CdSc$_2$Se$_4$ in Fd-3m, #227, Sc antisite on the Cd site | HSE06 hybrid DFT | transition level above valence band (+1/0): 1.34 eV | transition level below conduction band (+1/0): 0.01 eV
(101) CaCuF$_4$ surface in I4/mcm, #140, outermost layer F, subsurface Cu, from the bulk band edges | HSE06 hybrid DFT | ionization energy: 9.28 eV
(010) Cu$_2$InAlSeS$_3$ surface in P1, #1, outermost layer Cu, subsurface S, from the bulk band edges | HSE06 hybrid DFT | ionization energy: 6.04 eV
AlTa$_3$Te$_6$ in Pnma, #62 | r2SCAN+rVV10 | exfoliation energy: 22.2 meV/Å² | exfoliation energy: 84 meV/atom | layer states at Fermi level: 0.50 per eV per atom | layer work function: 4.92 eV | layer thickness between outermost nuclei: 3.77 Å
ordered In$_{0.5}$Al$_{0.5}$Sb in R3m, #160, Sb antisite on the Al site | HSE06 hybrid DFT | transition level above valence band (+2/+1): 0.24 eV | transition level below conduction band (+2/+1): 0.92 eV | transition level above valence band (+1/0): 0.59 eV | transition level below conduction band (+1/0): 0.58 eV
(0001) Hf$_3$NbC$_2$N$_2$ surface in R-3m, #166, outermost layer a half layer of Hf, subsurface N | r2SCAN meta-GGA | outer atoms move out from slab middle (Hf): -0.23 Å
kyawthuite (bismuth antimonate), Sn incorporated on the Bi sublattice, in the growth limit that most favours this defect | r2SCAN with HSE06 band edges | formation energy with Fermi level at valence band top (charge +1): 0.17 eV | formation energy with Fermi level at valence band top (charge 0): 1.81 eV | formation energy with Fermi level at valence band top (charge -1): 4.21 eV
Janus SnSeS, Tb incorporated on the Sn sublattice, in the growth limit that most favours this defect | r2SCAN+rVV10 with HSE06 band edges (remark: further charges may be stable) | formation energy with Fermi level at valence band top (charge +1): 1.93 eV | formation energy with Fermi level at valence band top (charge 0): 1.55 eV | formation energy with Fermi level at valence band top (charge -1): 2.19 eV
(100) ordered Hg$_{0.5}$Zn$_{0.5}$Te surface in P-4m2, #115, outermost layer a half layer of ZnTe, subsurface HgTe | r2SCAN+rVV10 | computed gap at face: 0.51 eV
KErO$_2$ in R-3m, #166, Er antisite on the K site | HSE06 hybrid DFT (remark: 4f levels left out) | transition level above valence band (+2/+1): 4.89 eV | transition level below conduction band (+2/+1): 0.75 eV | transition level above valence band (+1/0): 5.14 eV | transition level below conduction band (+1/0): 0.50 eV | transition level above valence band (0/-1): 5.26 eV | transition level below conduction band (0/-1): 0.38 eV
GeSb$_2$Te$_4$ (GST-124) in R3m, #160, interstitial Sb, in the growth limit that most favours this defect | r2SCAN+rVV10 with HSE06 band edges (remark: further charges may be stable) | formation energy with Fermi level in mid gap: 1.64 eV
CdZn$_4$Se$_4$S in Imm2, #44, F incorporated on the S sublattice, in the growth limit that most favours this defect | r2SCAN with HSE06 band edges | formation energy with Fermi level at valence band top (charge +1): -0.54 eV | formation energy with Fermi level at valence band top (charge 0): 1.44 eV | formation energy with Fermi level at valence band top (charge -1): 2.97 eV
LiZn(CO$_3$)(OH) in Pmn2$_1$, #31, Li antisite on the Zn site | HSE06 hybrid DFT (remark: further charges may be stable) | transition level above valence band (0/-1): 0.99 eV | transition level below conduction band (0/-1): 4.94 eV
TiGeO4 in P21/c, Pm on Ti's site | r2SCAN with HSE06 band edges (remark: further charges may be stable; 4f levels left out) | transition level above valence band (0/-1): 0.53 eV | transition level below conduction band (0/-1): 2.70 eV
Zn$_4$P$_6$ON$_{12}$ in I-43m, #217, Pm incorporated on the Zn sublattice, Δμ from equilibrium with the host's decomposition products | r2SCAN with HSE06 band edges (remark: further charges may be stable) | formation energy with Fermi level at valence band top (charge +1): 0.33 eV | formation energy with Fermi level at valence band top (charge 0): 4.23 eV
ZrMo$_2$O$_8$ (zirconium(IV) molybdate) in C2/m, #12, N incorporated on the O sublattice, Wyckoff position 4i (0.39, 0, 0.63) | r2SCAN+rVV10 with HSE06 band edges (remark: further charges may be stable) | zero phonon line (electron capture at charge 0): 2.34 eV | relaxation energy (electron capture at charge 0): 1.13 eV | mean phonon energy (electron capture at charge 0): 88 meV | lower bound on the Huang Rhys factor (electron capture at charge 0): 12.9 | classical barrier to nonradiative capture (electron capture at charge 0): 0.32 eV | emission peak if radiative (electron capture at charge 0): 1.21 eV